Simulation summary

Formula & Symmetry & Case & Theory & Remark & E_form [eV atom⁻¹] \\
\hline
S3SbTl3 & R3m & - & MS0 & - & -0.3 \\
AlAsGaN & P3m1 & - & r²SCAN-L & - & -0.4 \\
Pb2AlNbO6 & P4/mmm & - & r²SCAN+rVV10 & doubtful: it includes the strain energy of another functional's geometry & -2.4 \\
CaAgSi3 (calcium silver silicide) & I4mm & - & DFT (r2SCAN) & - & -0.1 \\
ordered In0.2Al0.8N & R-3m & - & vdW-DF & doubtful: it includes the strain energy of another functional's geometry & -1.0 \\
Co-Ga-Al compound CoGa2Al6 & P-62m & - & DFT-PBEsol & - & -0.2 \\
BaPtCu4 & P-6m2 & - & SCAN & - & -0.2 \\
Ir-Pt compound IrPt3 & Pmmm & - & hybrid DFT (HSE06) & - & 0.1 \\
Tl2SnTe (thallium tin telluride) & I-42d & - & SevenNet-0 (machine-learned potential) & - & 0.0 \\
Ga3NP2 & Imm2 & - & DFT (r2SCAN) & - & -0.4 \\
Ti-Ru-Pd compound Ti4RuPd & P4/mmm & - & hybrid DFT (HSE06) & - & -0.6 \\
MgVI4 (magnesium vanadium iodide) & R-3m & - & HSE06+D3(BJ) & - & -1.5 \\
F5KNaORbTi & Imm2 & - & DFT (r2SCAN) & - & -3.3 \\
BaPbSe3 & C2/m & - & PET-MAD-S 1.6 (machine-learned potential) & - & -1.1 \\
Zr2ZnSi (zirconium zinc silicide) & P4/mmm & - & DFT (r2SCAN) & - & -0.4 \\
Hf-Pt-Ni compound HfPtNi2 & P4/mmm & - & RPA@r²SCAN & - & -0.7 \\
Y6AlSnC2 (yttrium aluminum tin carbide) & Fm-3m & - & DFT (r2SCAN) & - & -0.7 \\
HfInSSe & R3m & - & SevenNet-0 (machine-learned potential) & - & -1.1 \\
ZrZn2Ge (zirconium zinc germanide) & P4/mmm & - & PET-MAD-S 1.6 (machine-learned potential) & - & -0.5 \\
V-Pt compound V5Pt & Cmmm & - & hybrid DFT (HSE06) & - & -0.3 \\
AlIn2GaPSb3 & Pm & - & DFT-PBEsol & - & -0.1 \\
Ba2IO6Tl & R-3 & - & MS-PBEl & - & -1.5 \\
BiGa4PSb2 & R3m & - & PET-MAD-S 1.6 (machine-learned potential) & - & -0.2 \\
V-Mo compound VMo & P4/nmm & 2 + 2 superlattice & hybrid DFT (HSE06) & - & -0.1 \\